DFT results

Zn2Cd4SeTe5 (Pmm2), +2.4% biaxial strain in the (010) plane, other dimensions held / PBEsol / computed direct band gap: 0.413 eV